## melt-quenched amorphous InGaZnO4 (quench rate 270 K/ps), O vacancy holding one H (charge 0; as H on metal; the missing O was bonded to 2 In and 1 Ga; nearest metals Ga at 1.9 Å, In at 2.3 Å, Zn at 2.7 Å, In at 2.7 Å and In at 3.6 Å)
HSE06 on r2SCAN geometries results
remark: not checked against measurements; a learned potential made the glass; it may ionize in a larger cell; this form is never the stable one in HSE06
square root of the second central moment of the full EPR spectrum due to In, Ga and H hyperfine interactions: 170.4 mT
rms EPR linewidth ΔB_rms (whole pattern, In, Ga and H hyperfine structure, top-contributing nucleus left out): 25.7 mT
spin participation ratio (as a fraction of a cell of about 170 atoms): 0.018